DFT results

According to LDA, CuNb2 (space group No. 140) has a density of states within about 0.2 eV of the Fermi energy of 0.910 states/eV per atom. At the r2SCAN+D3(BJ)-ATM level, GeV5 (space group No. 65) (P = 10 GPa) shows a density of states within about 0.2 eV of the Fermi energy of 0.782 states/eV per atom. At the PBEsol level, CGa2Ru2Y (space group No. 123) shows a density of states within about 0.2 eV of the Fermi energy of 0.508 states/eV per atom, an arithmetic mean of the Voigt and Reuss shear moduli of 98.11 GPa, a polycrystalline Young's modulus (Hill) of 248.6 GPa, a single-crystal elastic constant C11 of 387.7 GPa, a single-crystal elastic constant C12 of 127.6 GPa and a single-crystal elastic constant C13 of 87.35 GPa. At the BLYP level, BaSrF2 (space group R-3m) shows a density of states within about 0.2 eV of the Fermi energy of 0.249 states/eV per atom, an average electron speed at the Fermi level of 2.823 10⁵ m/s, an arithmetic mean of the Voigt and Reuss shear moduli of 14.76 GPa, a polycrystalline Young's modulus (Hill) of 39.03 GPa, a single-crystal elastic constant C11 of 59.09 GPa and a single-crystal elastic constant C12 of 26.56 GPa. According to HSE06, D0a Cu3Ti (-1.5% uniaxial strain parallel to [100]) has a density of states within about 0.2 eV of the Fermi energy of 0.510 states/eV per atom, a strain energy of 2.313 meV atom⁻¹ and a stress along the uniaxial loading direction (positive for tension) of -3.597 GPa. At the PBEsol level, InNSc2Y (space group No. 123) (+1.5% uniaxial strain parallel to [110]) shows a density of states within about 0.2 eV of the Fermi energy of 0.461 states/eV per atom, a strain energy of 2.784 meV atom⁻¹ and a stress along the uniaxial loading direction (positive for tension) of 3.138 GPa. According to LDA, CSi5 (space group No. 156) (+1.6% isotropic strain within the (0001) plane) has a density of states within about 0.2 eV of the Fermi energy of 0.118 states/eV per atom, a strain energy of 4.681 meV atom⁻¹ and a mean in-plane normal stress in the tension-positive convention of 2.981 GPa. According to LDA, BaPdInAl (space group R3m) has a density of states within about 0.2 eV of the Fermi energy of 0.816 states/eV per atom and an average electron speed at the Fermi level of 3.943 10⁵ m/s.